Computed values

Compound; Case; Method; Remark; r(O-Hf) [Å]; O–Hf(ads) bond length [Å]; Length of the hydrogen bond accepted from oxygen, measured between H and the acceptor [Å]
hydroxylated monoclinic HfO2(-111), with 2.3 terminal OH and 2.3 bridging OH per nm²; "surface O atom (bonded to Hf, and to Hf of the adsorbate; accepting an H bond from O; level with the adsorbate-free surface's top heavy atom) beside the adsorbed product of the step O-Hf(NMe2)3* → O-HfH(NMe2)2* + MeN=CH2 (earlier: Hf(NMe2)4 binds at O-H and loses NMe2 as HNMe2), coverage 0.76 per nm²"; r2SCAN+rVV10; the product may have lower forms; 2.07; 1.90; 2.01